First-principles data

At the r2SCAN level, a Ga atom (bonded to 4 O; 3.30 Å from the defect) at an O vacancy (charge +2; the missing O was bonded to 2 In and 2 Zn; nearest metals Zn at 2.0 Å, In at 2.2 Å, In at 2.5 Å, Zn at 2.6 Å and Ga at 3.1 Å) in amorphous InGaZnO4 (remark: not checked against measurements; a learned potential made the glass; includes a lasting rearrangement of the glass; without the cell's charged background, about 0.2 eV higher per unit of positive charge; with the core hole its sign may differ) shows an initial-state Ga 1s binding-energy shift (relative to its element's mean in the defect-free film) of 0.04 eV and an initial-state Ga 1s binding-energy shift (relative to the same atom without the defect) of 0.14 eV.
According to r2SCAN, a Ga atom (bonded to 5 O; 3.47 Å from the defect) at an O vacancy holding one H (charge +1; as H on metal; the missing O was bonded to 3 Ga; nearest metals Ga at 1.7 Å, Ga at 2.5 Å, Ga at 2.6 Å, Ga at 3.6 Å and Ga at 3.6 Å) in amorphous Ga2O3 (remark: not checked against measurements; a learned potential made the glass; includes a lasting rearrangement of the glass; without the cell's charged background, about 0.2 eV higher per unit of positive charge; with the core hole its sign may differ) has an initial-state Ga 1s binding-energy shift (relative to its element's mean in the defect-free film) of -0.01 eV and an initial-state Ga 1s binding-energy shift (relative to the same atom without the defect) of -0.09 eV.
According to r2SCAN, a Ga atom (bonded to 4 O; 3.50 Å from the defect) at an O vacancy holding two H (charge 0; as two H on metals; the missing O was bonded to 1 Ga and 3 Zn; nearest metals Ga at 1.8 Å, Zn at 2.0 Å, Zn at 2.2 Å, Zn at 2.2 Å and Ga at 3.0 Å) in amorphous In-Ga-Zn-O (In:Ga:Zn = 1:3:2) (remark: not checked against measurements; a learned potential made the glass; with the core hole its sign may differ) has an initial-state Ga 1s binding-energy shift (relative to its element's mean in the defect-free film) of 0.06 eV and an initial-state Ga 1s binding-energy shift (relative to the same atom without the defect) of 0.14 eV.
According to r2SCAN, a Ga atom (bonded to 4 O; 3.43 Å from the defect) at an O vacancy (charge 0; the missing O was bonded to 3 Ga; nearest metals Ga at 1.5 Å, Ga at 1.6 Å, Ga at 2.3 Å, In at 3.1 Å and Ga at 3.4 Å) in In-Ga-O in the amorphous phase (In:Ga at. ratio 1:5) (remark: not checked against measurements; a learned potential made the glass; with the core hole its sign may differ) has an initial-state Ga 1s binding-energy shift (relative to its element's mean in the defect-free film) of 0.03 eV and an initial-state Ga 1s binding-energy shift (relative to the same atom without the defect) of -0.10 eV.